hydroxylated m-ZrO2(-111) with 4.5 bridging OH/nm², reaction [C4H10O3P]H* + HfCl4 → [C4H10O3P]HfCl3* + HCl at a full inhibitor layer of butylphosphonic acid (bound by BuPO3H2 + OH* → PC4H10O3* + H2O; 4.5 per nm²), 1.33 nm² cell by ωB97M-V//r2SCAN+rVV10 (remark: not checked against measurements; a chelated product may be lower; the reference layer relaxed to a lower form) -> E(separated products) − E(separated reactants) 0.26 eV
4H-SiC, F–O complex (F_i–O_i), 4H polytype, charge 0, spin 1/2, about Cs symmetry, nucleus: O with 1 C at 1.40 Å and 2 Si at 1.75 to 1.76 Å, part of the defect, 1.4 Å from the atom with the most spin by HSE06 (remark: this charge is never the stable one) -> ¹⁷O A-tensor eigenvalue of smallest magnitude -19.3 MHz, ¹⁷O principal hyperfine coupling constant (middle by magnitude) -20.7 MHz, largest-magnitude principal value of the ¹⁷O hyperfine tensor -50.9 MHz, core-polarisation term of the isotropic ¹⁷O HFCC 5.98 MHz
w-AlN with 12.5% Zr and 4.17% compensating vacancies on the cation sublattice, stress-free, one quasi-random Al40Zr6N48 cell by r2SCAN+rVV10 (remark: this method missed its lab check) -> ε∞,⊥ 4.70, εzz^∞ (z ∥ c) 4.89
N(CH3)2(ads) → CH3NCH2(ads) + H(ads) on HfN(100) with mixed Hf/N termination by r2SCAN+rVV10//rev-vdW-DF2 (remark: not checked against measurements; the program warned about an electronic state) -> ΔE_rxn (species adsorbed separately) -0.11 eV
NiCp2 adsorbed on Ni/Si-terminated NiSi(111) precovered with 1.9 (Cp) per nm², 1.54 nm² cell by rev-vdW-DF2 -> smallest bond length between C of the adsorbate and Si of the surface 1.97 Å, longest intra-adsorbate Ni-C bond length 2.14 Å, maximum C-C bond length within the adsorbate 1.55 Å
amorphous Ga-Zn oxide (Ga:Zn = 2:1), O atom (bonded to 1 Ga and 2 Zn at 1.82 to 1.99 Å) (the lower in coupling of 2 such), defect-free, quenched sample 1 by HSE06 on r2SCAN geometries (remark: such values missed their lab check; a learned potential made the glass) -> ¹⁷O quadrupole coupling C_Q (eQV_zz/h) -4.21 MHz
wurtzite Al0.75Sc0.25N containing 8.33 at.% lanthanum relative to total cations, (0001) film at -1% biaxial strain, one quasi-random Al32Sc12La4N48 cell by LDA (remark: not checked against measurements) -> cell parameter a 3.239 Å, lattice constant c 5.082 Å
ion-pair production in the gas phase (e + SiF4(NH3) → SiF3(NH3)⁺ + F⁻ + e) by CCSD(T)//ωB97X-D3(BJ) (remark: not checked against measurements) -> thermodynamic threshold (T = 0 K) 9.01 eV